Calculated properties

r²SCAN run on RbAuF4 [P4/mmm, no. 123], at 2.5 GPa finished: density of electronic states g(E) within roughly 0.2 eV on either side of the Fermi level = 0.151 states/eV per atom
HSE06+D3(BJ) run on V2Se [P4/nmm, no. 129] finished: computed energy gap = 0.0 eV
MGGAC run on Y3GaSe2 [C2/c, no. 15] finished: density of electronic states g(E) within roughly 0.4 eV on either side of the Fermi level = 0.276 states/eV per atom
HSE06 run on Zn7S2Te5 [R3m, no. 160] finished: computed energy gap = 1.3 eV
SevenNet-l3i5 (machine-learned potential) run on HgSc2Zr [P4/mmm] finished: C44 = 26.84 GPa, isotropic Poisson ratio (VRH) = 0.355, longitudinal wave velocity of the polycrystalline aggregate = 3.400 km/s, vt (polycrystal) = 1.610 km/s, elastic-constant Debye temperature TD = 188.8 K
PBEsol run on SrGe2Te3 [Immm, no. 71] finished: mean atomic volume = 30 Å^3/atom
mBEEF run on Ni2B [I4/mcm], +0.5% uniaxial strain along [001] finished: density of electronic states g(E) within roughly 0.2 eV on either side of the Fermi level = 0.562 states/eV per atom
BEEF-vdW run on W4IrPt3 [Fmm2, no. 42], +1.6% axial strain along [010] at fixed cross-section finished: density of electronic states g(E) within roughly 0.2 eV on either side of the Fermi level = 0.597 states/eV per atom
SG4 run on Sc2GeO5 [C2/c], +2% uniaxial strain along [010] finished: computed energy gap = 4.2 eV
PBEsol run on Rb4CuAu3O8 [Cm, no. 8], at 1.5 GPa finished: mean atomic volume = 20 Å^3/atom
LDA (VWN) run on Co4Si [I4/m], spins up-up-down (remark: doubtful) finished: magnetic moment per atom = 0.0 μB/atom
HSE06 run on V4Cr [R-3m] (remark: doubtful: it includes the strain energy of another functional's geometry) finished: enthalpy of formation = 0.2 eV/atom
MACE-MPA-0 (machine-learned potential) run on Zr5Se3S [Cm] finished: G_Hill = 39.07 GPa, isotropic Young's modulus in the Voigt–Reuss–Hill (VRH) scheme = 101.1 GPa, isotropic Poisson ratio (VRH) = 0.294, longitudinal wave velocity of the polycrystalline aggregate = 4.690 km/s, vt (polycrystal) = 2.532 km/s, elastic-constant Debye temperature TD = 300.5 K
HSE06 run on MnBO3 [R-3c, no. 167], same cell size and shape as YbBO3 finished: largest on-site spin moment = 4.276 μ_B
PBEsol run on ScLiIn2 [P4/mmm, no. 123] finished: mean atomic volume = 20 Å^3/atom
PET-OMat-S (machine-learned potential) run on Mn3NiAl4 [C2/m] (remark: doubtful: it relaxed to a cell whose proportions differ from the given one's by over 8%) finished: elastic-constant Debye temperature TD = 477.1 K
PET-OMAD-S (machine-learned potential) run on Ti5ZnSi2 [I4/mmm, no. 139] finished: softest optical mode frequency at q = 0 (negative if unstable) = 139.1 1/cm
HSE06 run on Hf6Sn2As [P-62m, no. 189] finished: mean atomic volume = 21 Å^3/atom
WC run on CaSb [P63/mmc], +1.5% biaxial strain in the (0001) plane (remark: doubtful: the k-mesh, or the interpolation on it, may be too coarse) finished: strain energy = 3.522 meV/atom, avg. in-plane stress (+ = tension) = 1.337 GPa
PBEsol run on CdSO4 [C2/c] finished: strong-absorption onset (α = 10 μm⁻¹) = 5.040 eV, spectral reflectance at 589 nm = 7.947 %, n(589 nm) = 1.785, extinction coefficient at 589 nm = 0.000, n(193 nm) = 1.978, extinction coefficient at 193 nm = 0.387
GFN1-xTB (tight binding) run on 4H-Ge [P63/mmc, no. 194], shear strain of +4.5% between the [11-20] and [1-100] directions finished: strain energy = 5.104 meV/atom, shear stress = 1.447 GPa
r2SCAN-L run on LuSiO [R-3m] finished: mh* (harmonic average over directions) = 0.608 m₀
HSE06 run on GaAl7P2As6 [Pm, no. 6], (100)-plane biaxial strain: -1% finished: first-shell Ga bond distance (max.) = 2.467 angstrom, strain along the (100) plane normal = 0.785 %
rSCAN run on RbK4CuSb2 [R-3m, no. 166] finished: CBM effective mass = 0.21 m₀